First-principles data

A nanosheet of monoclinic ordered Sn0.5Ge0.5S0.5Se1.5 in Cm (1L) was studied in PET-MAD-S 1.6+D3(BJ) (machine-learned potential), where its cleavage energy equals 0.3 J/m².